* BaPtBiO6 (space group P312, no. 149), +1% axial strain along [11-20] at fixed cross-section: DFT-r2SCAN min. optical phonon freq. at Γ (imag. as negative) 86.61 cm-1